First-principles data

A Ru atom (bonded to 4 O, and to Cu of the surface) of intact adsorbed RuO4 on bare Cu(111) (coverage 1.14 per nm²) was studied in r2SCAN+rVV10, where its shortest bond length Ru-O equals 1.66 Å, its longest bond length Ru-O equals 1.91 Å, its bond length Ru-Cu (to the surface) equals 2.66 Å and its height above the adsorbate-free surface's top heavy atom equals 2.5 Å.

A Ru atom (in O3Ru; bonded to 3 O, and to N of the surface) of the adsorbed product of the step RuO4 → RuO3* + O* on bare TiN(100) (coverage 0.86 per nm²) was studied in r2SCAN+rVV10 (remark: may be in another magnetic state; the product may have lower forms), where its shortest bond length Ru-O equals 1.96 Å, its longest bond length Ru-O equals 1.99 Å, its bond length Ru-N (to the surface) equals 2.07 Å and its height above the adsorbate-free surface's top heavy atom equals 1.9 Å.

A Ru atom (bonded to 4 O) of intact adsorbed RuO4 on p(2×2)-O/Ir(111) (0.25 ML, fcc hollow) (adsorption density 0.98 nm⁻²) was studied in r2SCAN+rVV10 (remark: a bond of the surface opens), where its shortest bond length Ru-O equals 1.67 Å, its longest bond length Ru-O equals 1.84 Å and its height above the adsorbate-free surface's top heavy atom equals 1.5 Å.